Q: What does GGA-PBEsol give for cubic CsCdCl₃?
A: The minimum optical phonon frequency ω_min at the Γ point (imaginary modes negative) is 47.84 cm⁻¹.

Q: What does GGA-PBEsol give for MgPt₂Ni in Cmmm, no. 65 (shear strain of +2.25% between the [010] and [100] directions)?
A: The minimum optical phonon frequency ω_min at the Γ point (imaginary modes negative) is 67.14 cm⁻¹.

Q: What does PET-OMat-S (machine-learned potential) give for Y₆Co₄NiPd in I4/mmm, no. 139 (uniaxial strain ε = -1.2% along [100])?
A: The minimum optical phonon frequency ω_min at the Γ point (imaginary modes negative) is 63.27 cm⁻¹.

Task: estimate the DFT-LDA result for MgZrIrTl in F4̄3m, no. 216.
Answer: minimum optical phonon frequency ω_min at the Γ point (imaginary modes negative) 121.9 cm⁻¹ and refractive index difference ne − no 0.000

Q: What does GGA-PBEsol give for Bi₆WO₁₂ in R3̄, no. 148 (shear strain of +1.5% between the [11̄00] and [112̄0] directions)?
A: The minimum optical phonon frequency ω_min at the Γ point (imaginary modes negative) is 66.66 cm⁻¹, the average electronic part of the relative permittivity is 7.139 and the polarization-averaged long-wavelength refractive index is 2.672.

Task: estimate the r2SCAN meta-GGA result for β-Sn in I41/amd (+1% uniaxial strain along [001], other dimensions held).
Answer: minimum optical phonon frequency ω_min at the Γ point (imaginary modes negative) 49.41 cm⁻¹

Task: estimate the r2SCAN meta-GGA result for HfScZnGa in I4̄m2, no. 119 (keeping the HfTiZnGa lattice).
Answer: minimum optical phonon frequency ω_min at the Γ point (imaginary modes negative) 154.5 cm⁻¹

Task: estimate the GGA-PBEsol result for PdPtAgIn in I4/mmm, no. 139.
Answer: minimum optical phonon frequency ω_min at the Γ point (imaginary modes negative) 85.65 cm⁻¹

Task: estimate the PET-OMAD-S+D3(BJ) (machine-learned potential) result for HfSiC2 in P3m1.
Answer: minimum optical phonon frequency ω_min at the Γ point (imaginary modes negative) 147.0 cm⁻¹

Q: What does vdW-DF2 give for MgNi2Ga in P4/mmm?
A: The minimum optical phonon frequency ω_min at the Γ point (imaginary modes negative) is 133.3 cm⁻¹.

Task: estimate the vdW-DF3-opt2 result for RbAgTe in P6̄m2, no. 187.
Answer: minimum optical phonon frequency ω_min at the Γ point (imaginary modes negative) 55.73 cm⁻¹

Task: estimate the HISS result for SrNiP in P6̄m2, no. 187.
Answer: minimum optical phonon frequency ω_min at the Γ point (imaginary modes negative) 133.2 cm⁻¹

Q: What does HSE06 hybrid DFT give for MgHg2S3 in P3m1?
A: The minimum optical phonon frequency ω_min at the Γ point (imaginary modes negative) is 21.05 cm⁻¹.

Q: What does GGA-PBEsol give for LiNbIrTl in F4̄3m, no. 216?
A: The minimum optical phonon frequency ω_min at the Γ point (imaginary modes negative) is 148.2 cm⁻¹ and the refractive index difference ne − no is 0.000.

Q: What does PET-OMAD-S (machine-learned potential) give for Mg₆ZnO₇ in I4/mmm, no. 139?
A: The minimum optical phonon frequency ω_min at the Γ point (imaginary modes negative) is 113.3 cm⁻¹, the directionally averaged lattice thermal conductivity κL at 300 K is 19.12 W/m·K, the phonon thermal conductivity κph in the plane normal to c at 300 K is 22.89 W/m·K and the average lattice thermal conductivity of the isotopically pure crystal at 300 K is 20.19 W/m·K.

Q: What does PET-OMAD-S (machine-learned potential) give for ZrSnO4 in Cmmm?
A: The minimum optical phonon frequency ω_min at the Γ point (imaginary modes negative) is 21.66 cm⁻¹.